Computed values

We ran r2SCAN meta-GGA on C$_\text{i}$ in NiAl (#221) (ground-state configuration, C adjacent to 2 Ni and 4 Al) and found that its vibrational energy ħω of C in the fixed host (lowest of three modes) is 65 meV, its vibrational energy ħω of C in the fixed host (middle of three modes) is 65 meV and its vibrational energy ħω of C in the fixed host (highest of three modes) is 107 meV.